Calculations on RbCu3Se2 [P-3m1] with r2SCAN+rVV10 yield a high-frequency edge of the phonon DOS of 346 cm^-1, a maximum ωLO(Γ) of 345 cm^-1, an average phonon wavenumber of 131 cm^-1, a Debye temperature ΘD based on the mean phonon frequency ⟨ω⟩ of 250 K, a maximum phonon gap width Δω_max of 43 cm^-1 and a vibrational energy at 0 K of 24.3 meV atom⁻¹.